{"formula": "PaAgTlTe3", "sg": "Cmcm", "xc": "r²SCAN+rVV10", "theoretical direct gap Eg^dir [eV]": 0.73, "theoretical Eg (with SOC) [eV]": 0.51}
{"formula": "C23H30O9", "sg": "P1", "xc": "HSE06", "theoretical direct gap Eg^dir [eV]": 5.02, "theoretical Eg (with SOC) [eV]": 4.99}